Computed values

Q: What does r²SCAN give for cubic MgCr₂S₄ in #227?
A: The mass density is 3.23 g cm⁻³, the signed distance to the hull of all other phases (positive above) is -25 meV per atom and the E_coh per atom is 4.17 eV atom⁻¹.

Q: What does r²SCAN give for cubic Nb₃Al₂C in #213?
A: The mass density is 6.41 g cm⁻³, the signed distance to the hull of all other phases (positive above) is -24 meV per atom, the E_coh per atom is 6.24 eV atom⁻¹ and the total density of states (TDOS) at EF is 0.29 per eV per atom.